A neutral missing lithium atom (VLi) (site 1 of 3) in NbLi5O5 [C2/c, #15] (44-atom cell, from the pure elements) was studied in HSE (remark: doubtful: it includes the strain energy of another functional's geometry), where its ΔEf equals 5.15 eV. Within GGA-PBEsol, a neutral missing sulfur atom (VS) (site 2 of 6) in Cd2MgS3 [Cm, #8] (36-atom cell, from the pure elements) is found to have a ΔEf of 2.75 eV. Within r2SCAN+D3(BJ), a neutral nitrogen antisite on the carbon site (NC) in NbTi5CN5 [P3m1, #156] (48-atom cell, from the pure elements) (remark: doubtful: the cells may differ in a second way, such as a distortion that only some of them made, so their differences needn't come from the stated change) is found to have a ΔEf of -1.92 eV. Within GGA-PBEsol, a neutral missing nitrogen atom (VN) (site 1 of 3) in CoLaN3 [C2/m, #12] (30-atom cell, from the pure elements) is found to have a ΔEf of 2.15 eV. A neutral interstitial boron atom (B_i) in CuAg7 [P4/mmm, #123] (32-atom cell, Cu-rich) was studied in MACE-MPA-0 (machine-learned potential), where its ΔEf equals 1.50 eV. Within AM05, a neutral gallium antisite on the indium site (GaIn) (site 2 of 2) in ordered In0.375Ga0.375Al0.25P [P-4, #81] (32-atom cell, from the pure elements) (remark: doubtful: it includes the strain energy of another functional's geometry) is found to have a ΔEf of -0.37 eV. Within LDA, a neutral missing oxygen atom (VO) in Cu3Ba4O6Se [Im-3m, #229] (28-atom cell, from the pure elements) is found to have a ΔEf of 3.03 eV. A neutral calcium antisite on the aluminum site (CaAl) in AlZnCuCa [R3m, #160] (32-atom cell, from the pure elements) was studied in GGA-PBEsol, where its ΔEf equals 1.70 eV. A neutral Hf-on-Ni antisite in Hf4NiAl [I422] (24-atom cell, from the pure elements) was studied in r²SCAN, where its ΔEf equals 1.79 eV. Within SevenNet-0 (machine-learned potential), a neutral missing tin atom (VSn) (5-fold site) in Sn3CuAu [P-1, #2] (30-atom cell, from the pure elements) is found to have a ΔEf of 0.44 eV. A neutral Cu interstitial in In3Ga2P4As [Cm] (30-atom cell, from the pure elements) was studied in r²SCAN (remark: doubtful), where its ΔEf equals 1.88 eV. A neutral titanium antisite on the tellurium site (TiTe) in Pd9TiTe2 [P4/mmm, #123] (24-atom cell, from the pure elements) was studied in r²SCAN, where its ΔEf equals -1.58 eV. A neutral Al vacancy in Pt2CuAl2 [P4/mbm] (30-atom cell, from the pure elements) was studied in OFR2 (remark: doubtful: it includes the strain energy of another functional's geometry), where its ΔEf equals 2.31 eV. A neutral iridium antisite on the palladium site (IrPd) in PdRhIr [P-3m1, #164] (54-atom cell, from the pure elements) was studied in r²SCAN, where its ΔEf equals 0.40 eV. A neutral missing strontium atom (VSr) in Ag2SrSeTe [P3m1, #156] (30-atom cell, from the pure elements) was studied in LDA (remark: doubtful: it includes the strain energy of another functional's geometry), where its ΔEf equals 5.19 eV. Within PET-OMat-S (machine-learned potential), a neutral N vacancy (next to 3 Hf and 3 Nb) in HfNb2VN4 [P3m1] (32-atom cell, from the pure elements) is found to have a ΔEf of 2.76 eV. A neutral missing tellurium atom (VTe) in HgTeSe2 [C2/m, #12] (36-atom cell, from the pure elements) was studied in LDA (remark: doubtful: it includes the strain energy of another functional's geometry), where its ΔEf equals 1.16 eV. Within MACE-MPA-0 (machine-learned potential), a neutral gold antisite on the antimony site (AuSb) (next to 2 Co) in AuCo3Sb12 [R-3, #148] (32-atom cell, from the pure elements) is found to have a ΔEf of 1.02 eV. A neutral missing tellurium atom (VTe) in Bi3La6SbTe2 [C2/m, #12] (36-atom cell, from the pure elements) was studied in r²SCAN, where its ΔEf equals 4.68 eV. A neutral missing tin atom (VSn) in SnAlMg4 [P4/mmm, #123] (24-atom cell, from the pure elements) was studied in r²SCAN, where its ΔEf equals 1.98 eV. A neutral niobium antisite on the ruthenium site (NbRu) in Ru2MoNb3 [P4/mmm, #123] (24-atom cell, from the pure elements) was studied in GGA-PBEsol, where its ΔEf equals -0.26 eV. A neutral missing bromine atom (VBr) (20-fold site) in Bi3AgO4Br2 [Amm2, #38] (30-atom cell, from the pure elements) was studied in r²SCAN, where its ΔEf equals 3.32 eV. A neutral missing carbon atom (VC) (next to 3 Nb and 1 Si) in Ti2NbSi2C5 [P3m1, #156] (30-atom cell, from the pure elements) was studied in r²SCAN, where its ΔEf equals 0.93 eV. A neutral missing antimony atom (Va_Sb) (3-fold site) in V3KSb5 [P6/mmm, #191] (27-atom cell, from the pure elements) was studied in mBEEF (remark: doubtful: it includes the strain energy of another functional's geometry), where its ΔEf equals 1.12 eV.